First-principles data

(0 0 1)-oriented AuSn₂ surface [No. 15], 4.3 Å thick film | HISS | N(E) within ~0.2 eV of EF 0.357 states/eV per atom
(101̄0)-oriented SrPd₂Ga surface [No. 194], 11.3 Å thick film | r2SCAN meta-GGA | N(E) within ~0.2 eV of EF 0.524 states/eV per atom
(0 0 1)-oriented TaRh surface [No. 10], 18.1 Å thick film | DFT (PBEsol) | N(E) within ~0.2 eV of EF 0.988 states/eV per atom
WIr2Ga, (110) film, about 10 Å thick, with Al for the outermost Ga | r2SCAN meta-GGA | N(E) within ~0.2 eV of EF 0.587 states/eV per atom
MoCu4 [I4/mmm], (110) surface, 5.4 Å film | r2SCAN+SOC | N(E) within ~0.2 eV of EF 0.692 states/eV per atom
ScFeIrRh [F-43m], (110) surface, 8.7 Å film | BLYP | N(E) within ~0.2 eV of EF 0.655 states/eV per atom | DOS spin polarization near EF -13.71 % | largest on-site spin moment 3.068 μ_B
Ti₃CrRu₄ [No. 123] | HSE06 hybrid DFT | N(E) within ~0.2 eV of EF 0.252 states/eV per atom | DOS spin polarization near EF 31.21 % | largest on-site spin moment 2.958 μ_B
Fe₂CuAl₃, (110) slab, thickness ~8 Å, Au replacing the outermost Cu atoms | DFT (PBEsol) | N(E) within ~0.2 eV of EF 0.734 states/eV per atom | DOS spin polarization near EF -33.06 % | largest on-site spin moment 1.813 μ_B
(1 0 0)-oriented Sc₂In₃ surface [No. 83], 17.7 Å thick film | HISS | N(E) within ~0.2 eV of EF 0.479 states/eV per atom
(1 0 0)-oriented Pd₅Au₂Te surface [No. 139], 6.1 Å thick film | HSE06 hybrid DFT | N(E) within ~0.2 eV of EF 0.412 states/eV per atom
Zr2TiVN4 [R3m], (11-20) surface, 6.2 Å film | HSE03 | N(E) within ~0.2 eV of EF 0.386 states/eV per atom
CaY₂Ru [No. 123] | OFR2 | N(E) within ~0.2 eV of EF 0.717 states/eV per atom